First-principles data

r²SCAN run on Nb4SiB [P4/mcc] finished: ρλ along the worst axis = 20.7 ×10⁻¹⁶ Ω m²
r²SCAN run on orthorhombic Au-Ga compound Au₃Ga [#44] finished: ρλ along the worst axis = 11.7 ×10⁻¹⁶ Ω m²
r²SCAN run on tetragonal La-Ni-Au-Ga compound La₂NiAu₃Ga₄ [#115] finished: ρλ along the worst axis = 39.4 ×10⁻¹⁶ Ω m²
r²SCAN run on AcNiSi3 [I4mm] finished: ρλ along the worst axis = 57.9 ×10⁻¹⁶ Ω m²
r²SCAN run on RhCu5 [C2/m] finished: ρλ along the worst axis = 13.4 ×10⁻¹⁶ Ω m²
r²SCAN run on monoclinic Ag-Au-Ga compound Ag₂Au₃Ga₂ [#12] finished: ρλ along the worst axis = 17.3 ×10⁻¹⁶ Ω m²
r²SCAN run on tetragonal Y₂Ru₅InSi₂ (yttrium ruthenium indium silicide) [#127] finished: ρλ along the worst axis = 34.8 ×10⁻¹⁶ Ω m²
r²SCAN run on tetragonal W₄SiB [#124] finished: ρλ along the worst axis = 15.5 ×10⁻¹⁶ Ω m²
r²SCAN run on orthorhombic Tm-Pd-Zn compound TmPdZn [#62] finished: ρλ along the worst axis = 31.2 ×10⁻¹⁶ Ω m²
r²SCAN run on tetragonal LaNbRuGe₂ (lanthanum niobium ruthenium germanide) [#119] finished: ρλ along the worst axis = 20.7 ×10⁻¹⁶ Ω m²
r2SCAN+rVV10 run on tetragonal Ca-Mg-Zn-Bi compound Ca₂MgZnBi₄ [#119] finished: ρλ along the worst axis = 191 ×10⁻¹⁶ Ω m²
r²SCAN run on orthorhombic V₃ZnC (vanadium zinc carbide) [#63] finished: ρλ along the worst axis = 45.8 ×10⁻¹⁶ Ω m²